{"compound": "(010) BaSrSnSe4 surface", "space_group": "No. 40", "system": "terminated by a half layer of Ba, with Se beneath", "method": "r²SCAN+rVV10", "surface energy σ [J/m2]": 0.5}